DFT results

DFT-r2SCAN gives Cu2ZnMnS4 (I-42m) a square root of the per-axis mean-square displacement (MSD) of Cu at 298 K of 0.120 angstrom, a square root of the per-axis mean-square displacement (MSD) of Zn at 298 K of 0.118 angstrom, a square root of the per-axis mean-square displacement (MSD) of Mn at 298 K of 0.107 angstrom and a square root of the per-axis mean-square displacement (MSD) of S at 298 K of 0.107 angstrom.
DFT-r2SCAN predicts that Gd<sub>6</sub>IrO<sub>12</sub> (No. 148) has a square root of the per-axis mean-square displacement (MSD) of Gd at 298 K of 0.067 angstrom, a square root of the per-axis mean-square displacement (MSD) of Ir at 298 K of 0.054 angstrom and a square root of the per-axis mean-square displacement (MSD) of O at 298 K of 0.080 angstrom.
DFT-r2SCAN predicts that actinium(III) oxide (No. 164) has a square root of the per-axis mean-square displacement (MSD) of Ac at 298 K of 0.076 angstrom and a square root of the per-axis mean-square displacement (MSD) of O at 298 K of 0.103 angstrom.
DFT-r2SCAN gives La<sub>2</sub>MgPdO<sub>6</sub> (No. 14) a square root of the per-axis mean-square displacement (MSD) of La at 298 K of 0.072 angstrom, a square root of the per-axis mean-square displacement (MSD) of Mg at 298 K of 0.069 angstrom, a square root of the per-axis mean-square displacement (MSD) of Pd at 298 K of 0.052 angstrom and a square root of the per-axis mean-square displacement (MSD) of O at 298 K of 0.084 angstrom.
DFT-r2SCAN predicts that Nb<sub>3</sub>Cr<sub>3</sub>C (No. 227) has a square root of the per-axis mean-square displacement (MSD) of Nb at 298 K of 0.056 angstrom, a square root of the per-axis mean-square displacement (MSD) of Cr at 298 K of 0.060 angstrom and a square root of the per-axis mean-square displacement (MSD) of C at 298 K of 0.060 angstrom.
DFT-r2SCAN gives D024 ZrPd<sub>3</sub> (No. 194) a square root of the per-axis mean-square displacement (MSD) of Zr at 298 K of 0.068 angstrom and a square root of the per-axis mean-square displacement (MSD) of Pd at 298 K of 0.069 angstrom.
DFT-r2SCAN gives Ca<sub>2</sub>PtGaO<sub>6</sub> (No. 14) a square root of the per-axis mean-square displacement (MSD) of Ca at 298 K of 0.080 angstrom, a square root of the per-axis mean-square displacement (MSD) of Pt at 298 K of 0.051 angstrom, a square root of the per-axis mean-square displacement (MSD) of Ga at 298 K of 0.063 angstrom and a square root of the per-axis mean-square displacement (MSD) of O at 298 K of 0.079 angstrom.
r2SCAN+rVV10 gives Ba<sub>4</sub>TiP<sub>4</sub> (No. 218) a square root of the per-axis mean-square displacement (MSD) of Ba at 298 K of 0.114 angstrom, a square root of the per-axis mean-square displacement (MSD) of Ti at 298 K of 0.091 angstrom and a square root of the per-axis mean-square displacement (MSD) of P at 298 K of 0.113 angstrom.
r2SCAN+rVV10 predicts that ordered BaTe<sub>0.25</sub>S<sub>0.75</sub> (No. 65) has a square root of the per-axis mean-square displacement (MSD) of Ba at 298 K of 0.106 angstrom, a square root of the per-axis mean-square displacement (MSD) of Te at 298 K of 0.101 angstrom and a square root of the per-axis mean-square displacement (MSD) of S at 298 K of 0.110 angstrom.
r2SCAN+rVV10 predicts that ordered ZnTe<sub>0.5</sub>Se<sub>0.5</sub> (No. 115) has a square root of the per-axis mean-square displacement (MSD) of Zn at 298 K of 0.119 angstrom, a square root of the per-axis mean-square displacement (MSD) of Te at 298 K of 0.102 angstrom and a square root of the per-axis mean-square displacement (MSD) of Se at 298 K of 0.102 angstrom.
r2SCAN+U gives LiCo<sub>2</sub>O<sub>4</sub> (No. 10) a square root of the per-axis mean-square displacement (MSD) of Li at 298 K of 0.151 angstrom, a square root of the per-axis mean-square displacement (MSD) of Co at 298 K of 0.060 angstrom and a square root of the per-axis mean-square displacement (MSD) of O at 298 K of 0.071 angstrom.
r2SCAN+U gives BiNi2ScO6 (R3) a square root of the per-axis mean-square displacement (MSD) of Bi at 298 K of 0.057 angstrom, a square root of the per-axis mean-square displacement (MSD) of Ni at 298 K of 0.066 angstrom, a square root of the per-axis mean-square displacement (MSD) of Sc at 298 K of 0.066 angstrom and a square root of the per-axis mean-square displacement (MSD) of O at 298 K of 0.074 angstrom.
DFT-r2SCAN gives Ba<sub>3</sub>MgRhO<sub>6</sub> (No. 167) a square root of the per-axis mean-square displacement (MSD) of Ba at 298 K of 0.080 angstrom, a square root of the per-axis mean-square displacement (MSD) of Mg at 298 K of 0.084 angstrom, a square root of the per-axis mean-square displacement (MSD) of Rh at 298 K of 0.061 angstrom and a square root of the per-axis mean-square displacement (MSD) of O at 298 K of 0.088 angstrom.
DFT-r2SCAN predicts that La<sub>4</sub>SiO<sub>8</sub> (No. 62) has a square root of the per-axis mean-square displacement (MSD) of La at 298 K of 0.073 angstrom, a square root of the per-axis mean-square displacement (MSD) of Si at 298 K of 0.072 angstrom and a square root of the per-axis mean-square displacement (MSD) of O at 298 K of 0.094 angstrom.
DFT-r2SCAN gives NaCuMnSe<sub>2</sub> (No. 156) a square root of the per-axis mean-square displacement (MSD) of Na at 298 K of 0.146 angstrom, a square root of the per-axis mean-square displacement (MSD) of Cu at 298 K of 0.151 angstrom, a square root of the per-axis mean-square displacement (MSD) of Mn at 298 K of 0.121 angstrom and a square root of the per-axis mean-square displacement (MSD) of Se at 298 K of 0.111 angstrom.
DFT-r2SCAN gives Zr<sub>6</sub>Pt<sub>7</sub>Al<sub>16</sub> (No. 225) a square root of the per-axis mean-square displacement (MSD) of Zr at 298 K of 0.073 angstrom, a square root of the per-axis mean-square displacement (MSD) of Pt at 298 K of 0.067 angstrom and a square root of the per-axis mean-square displacement (MSD) of Al at 298 K of 0.072 angstrom.
DFT-r2SCAN gives Mn2Au (I4/mmm) a square root of the per-axis mean-square displacement (MSD) of Mn at 298 K of 0.082 angstrom and a square root of the per-axis mean-square displacement (MSD) of Au at 298 K of 0.083 angstrom.
DFT-r2SCAN gives epsilon-iron monosilicide (No. 198) a square root of the per-axis mean-square displacement (MSD) of Fe at 298 K of 0.058 angstrom and a square root of the per-axis mean-square displacement (MSD) of Si at 298 K of 0.066 angstrom.
r2SCAN+rVV10 gives ordered Sr<sub>0.8</sub>Ca<sub>0.2</sub>Te (No. 139) a square root of the per-axis mean-square displacement (MSD) of Sr at 298 K of 0.106 angstrom, a square root of the per-axis mean-square displacement (MSD) of Ca at 298 K of 0.121 angstrom and a square root of the per-axis mean-square displacement (MSD) of Te at 298 K of 0.104 angstrom.
r2SCAN+rVV10 gives Sr<sub>3</sub>Bi<sub>2</sub>Te<sub>2</sub>S<sub>4</sub> (No. 166) a square root of the per-axis mean-square displacement (MSD) of Sr at 298 K of 0.094 angstrom, a square root of the per-axis mean-square displacement (MSD) of Bi at 298 K of 0.119 angstrom, a square root of the per-axis mean-square displacement (MSD) of Te at 298 K of 0.109 angstrom and a square root of the per-axis mean-square displacement (MSD) of S at 298 K of 0.100 angstrom.
r2SCAN+U predicts that Sr3CoRhO6 (C2/c) has a square root of the per-axis mean-square displacement (MSD) of Sr at 298 K of 0.076 angstrom, a square root of the per-axis mean-square displacement (MSD) of Co at 298 K of 0.095 angstrom, a square root of the per-axis mean-square displacement (MSD) of Rh at 298 K of 0.059 angstrom and a square root of the per-axis mean-square displacement (MSD) of O at 298 K of 0.088 angstrom.
r2SCAN+U gives KCrO2 (R-3m) a square root of the per-axis mean-square displacement (MSD) of K at 298 K of 0.087 angstrom, a square root of the per-axis mean-square displacement (MSD) of Cr at 298 K of 0.057 angstrom and a square root of the per-axis mean-square displacement (MSD) of O at 298 K of 0.068 angstrom.
r2SCAN+rVV10 gives Ba<sub>2</sub>ZnAs<sub>2</sub> (No. 72) a square root of the per-axis mean-square displacement (MSD) of Ba at 298 K of 0.111 angstrom, a square root of the per-axis mean-square displacement (MSD) of Zn at 298 K of 0.109 angstrom and a square root of the per-axis mean-square displacement (MSD) of As at 298 K of 0.104 angstrom.
DFT-r2SCAN predicts that Ca<sub>3</sub>BiO<sub>6</sub> (No. 148) has a square root of the per-axis mean-square displacement (MSD) of Ca at 298 K of 0.090 angstrom, a square root of the per-axis mean-square displacement (MSD) of Bi at 298 K of 0.078 angstrom and a square root of the per-axis mean-square displacement (MSD) of O at 298 K of 0.098 angstrom.
DFT-r2SCAN gives HfZr<sub>2</sub>Ni<sub>4</sub>Bi<sub>2</sub>Sb<sub>2</sub> (No. 121) a square root of the per-axis mean-square displacement (MSD) of Hf at 298 K of 0.066 angstrom, a square root of the per-axis mean-square displacement (MSD) of Zr at 298 K of 0.065 angstrom, a square root of the per-axis mean-square displacement (MSD) of Ni at 298 K of 0.072 angstrom, a square root of the per-axis mean-square displacement (MSD) of Bi at 298 K of 0.074 angstrom and a square root of the per-axis mean-square displacement (MSD) of Sb at 298 K of 0.069 angstrom.
r2SCAN+rVV10 predicts that Cs<sub>2</sub>Au<sub>2</sub>TiTe<sub>4</sub> (No. 21) has a square root of the per-axis mean-square displacement (MSD) of Cs at 298 K of 0.155 angstrom, a square root of the per-axis mean-square displacement (MSD) of Au at 298 K of 0.157 angstrom, a square root of the per-axis mean-square displacement (MSD) of Ti at 298 K of 0.107 angstrom and a square root of the per-axis mean-square displacement (MSD) of Te at 298 K of 0.127 angstrom.
DFT-r2SCAN gives ScPtBi (F-43m) a square root of the per-axis mean-square displacement (MSD) of Sc at 298 K of 0.078 angstrom, a square root of the per-axis mean-square displacement (MSD) of Pt at 298 K of 0.078 angstrom and a square root of the per-axis mean-square displacement (MSD) of Bi at 298 K of 0.073 angstrom.
r2SCAN+rVV10 predicts that Ba2GaGeN (P21/m) has a square root of the per-axis mean-square displacement (MSD) of Ba at 298 K of 0.102 angstrom, a square root of the per-axis mean-square displacement (MSD) of Ga at 298 K of 0.097 angstrom, a square root of the per-axis mean-square displacement (MSD) of Ge at 298 K of 0.104 angstrom and a square root of the per-axis mean-square displacement (MSD) of N at 298 K of 0.112 angstrom.
r2SCAN+rVV10 gives Ba<sub>3</sub>VS<sub>5</sub> (No. 62) a square root of the per-axis mean-square displacement (MSD) of Ba at 298 K of 0.109 angstrom, a square root of the per-axis mean-square displacement (MSD) of V at 298 K of 0.090 angstrom and a square root of the per-axis mean-square displacement (MSD) of S at 298 K of 0.116 angstrom.
DFT-r2SCAN predicts that palladium diarsenide (No. 205) has a square root of the per-axis mean-square displacement (MSD) of Pd at 298 K of 0.063 angstrom and a square root of the per-axis mean-square displacement (MSD) of As at 298 K of 0.069 angstrom.
DFT-r2SCAN predicts that magnesium orthogermanate (No. 74) has a square root of the per-axis mean-square displacement (MSD) of Mg at 298 K of 0.068 angstrom, a square root of the per-axis mean-square displacement (MSD) of Ge at 298 K of 0.057 angstrom and a square root of the per-axis mean-square displacement (MSD) of O at 298 K of 0.067 angstrom.
r2SCAN+rVV10 predicts that Al2TeSe2 (I41md) has a square root of the per-axis mean-square displacement (MSD) of Al at 298 K of 0.113 angstrom, a square root of the per-axis mean-square displacement (MSD) of Te at 298 K of 0.140 angstrom and a square root of the per-axis mean-square displacement (MSD) of Se at 298 K of 0.110 angstrom.